Simulation summary

interstitial O at the coincidence interface of tetragonal MoSi2(110) with O-terminated α-quartz SiO2(0001), energetically preferred site, 1.59 nm² of interface per solute atom, 9:7 surface cells matched at 19°, mismatch strain of 4.4% and 4% taken up by SiO2
functional: r2SCAN meta-GGA
remark: an idealized interface, with no sites tried inside the SiO2; the partner has distorted
shortest O-Si distance from the solute: 1.71 Å
Bader charge of the O solute: -1.65 e
Voronoi volume of the O solute: 15.5 Å³